{"compound": "GeSiO₄", "space_group": "P2₁, no. 4", "method": "GGA-PBEsol", "average distance from the Ge site to its 4 nearest neighbors [Å]": 1.739}